CrMnNa2F7 (P3_121) by r2SCAN+U → magnetisation 0.16 T
CeHBr2 (P6_3/mmc) by r2SCAN+rVV10 → distance to the next valence band of its spin 0.00 eV
Ga2Sc (Cmmm) by r2SCAN → states at the Fermi level 0.40 per eV per atom
Y6P5Se (C2/m) by r2SCAN → mean Bader charge (Y) 1.84 e, mean Bader charge (P) -1.92 e, mean Bader charge (Se) -1.46 e